DFT results

Formula & Theory & Remark & Thermodynamic threshold energy at 0 K [eV] \\
\hline
the gas-phase dissociative electron attachment e⁻ + IrCl3Br → IrCl2Br + Cl⁻ & CCSD(T)//ωB97X-D3(BJ) & not checked against measurements; a ground state's spin is unsure & -1.42 \\
gas-phase dissociative ionization e⁻ + InMe2(iPr) → InMe2⁺ + iPr + 2 e⁻ & B2GP-PLYP-D3(BJ)//ωB97X-D3(BJ) & not checked against measurements & 8.04 \\
gas-phase dissociative ionization e⁻ + GaH2(SMe) → GaH(SMe) + H⁺ + 2 e⁻ & ωB97M-V//ωB97X-D3(BJ) & not checked against measurements & 16.82 \\
gas-phase ion-pair formation e⁻ + AlH(SiMe3) → AlH⁻ + SiMe3⁺ + e⁻ & CCSD(T)//ωB97X-D3(BJ) & not checked against measurements & 7.55 \\